Calculated properties

With harmonic transition-state theory on rev-vdW-DF2, we obtain for the reaction AlH(Me-amd)* → AlH* + Me-amd* on Al/Rh-terminated RhAl(110) (Me-amd: N,N'-dimethylacetamidinate) (remark: this method missed its lab check on barriers; a much lower path may exist; DFT didn't follow the whole path) a log10 of the forward rate constant in s⁻¹ at 200 °C of -10.9, a log10 of the forward rate constant in s⁻¹ at 300 °C of -7.2, a log10 of the forward rate constant in s⁻¹ at 400 °C of -4.6 and a log10(k_rev/s⁻¹) at 300 °C, per site at unit coverages of 2.9.
With r2SCAN+rVV10, we obtain for layered hexagonal Al0.75Sc0.25N (layers constrained to be planar) doped with 18.8% Be on the cation sublattice and charge-compensated by 6.25% vacancies on the N sublattice (σ = 0, single SQS configuration, Al27Sc12Be9N45) a CN_eff(Al) of 4.3, a mean Al bond length of 1.940 Å, a CN_eff(Be) of 2.8, a mean Be bond length of 1.742 Å, a CN_eff(Sc) of 4.6 and a mean Sc bond length of 2.099 Å.